DFT results

formula  system  method  remark  result
α-cristobalite SiO₂(101) surface with 4.9 single silanol groups/nm²  reaction O-TaCl4* + H2 → O-TaHCl3* + HCl (co-reactant's ligand exchange; following O-H* + TaCl5 → O-TaCl4* + HCl; the grafted Ta is bonded to one O and one OH of the surface), 1.63 nm² surface cell  transition-state theory on r2SCAN+rVV10  this method missed its lab check on barriers; the products lie above the transition state  log10(r/s⁻¹) per free site from the gas at 1 Torr and 100 °C -13.0; log10(r/s⁻¹) per free site from the gas at 1 Torr and 200 °C -9.2; log10(r/s⁻¹) per free site from the gas at 1 Torr and 300 °C -6.8; log10(r/s⁻¹) per free site from the gas at 1 Torr and 400 °C -5.1
(110)-oriented germanium in which every top surface atom carries one H atom  etch step (*Ge)(*GeH)2GeH + NH3(g) → (*GeH)2GeH(NH2) + *GeH (NH3 breaking the Ge-Ge back bond), 1.36 nm² supercell  transition-state theory on RPBE//r2SCAN+rVV10  r2SCAN+rVV10 missed its lab check on barriers  log10(r/s⁻¹) for barrier crossing per vacant site from the gas at 1 Torr and 25 °C -22.3; log10(r/s⁻¹) for barrier crossing per vacant site from the gas at 1 Torr and 250 °C -11.7; log10(r/s⁻¹) for barrier crossing per vacant site from the gas at 1 Torr and 600 °C -5.9